First-principles data

Q: What does rev-vdW-DF2 give for PbMn₂GeO₆ (P4mm)?
A: The mean atomic volume is 11.8 Å3/atom.